[HSE06 on r2SCAN geometries] amorphous InGaZnO4 (cooled at 270 K/ps), Zn atom (neighbours O at 1.93, 2.00 and 2.04 Å; H at 1.69 Å; nearest metal Zn at 2.83 Å; 1.64 Å from the defect) at an O vacancy holding one H (charge +1; as H on metal; the missing O was bonded to 1 In, 1 Ga and 2 Zn; nearest metals Zn at 1.6 Å, In at 2.2 Å, Zn at 2.6 Å, Ga at 3.1 Å and In at 3.4 Å) (remark: such values missed their lab check; a learned potential made the glass; includes a lasting rearrangement of the glass; the sign means little, as η is near 1): ⁶⁷Zn quadrupole coupling constant (C_Q) = 14.1 MHz, quadrupolar asymmetry = 0.99